adsorbate-free Co(0001), surface Co atom (bonded to H and 9 Co; level with the adsorbate-free surface's top heavy atom; one of 6 alike) beside the adsorbed product of the step SiH2* → SiH* + H* (earlier: SiH4 dissociates at its bond to H, then the fragment gives H to the face), coverage 1.19 per nm²; r2SCAN+rVV10 (remark: the product may have lower forms); bond length Co-H 1.78 Å; shortest bond length Co-Co 2.40 Å; longest bond length Co-Co 2.48 Å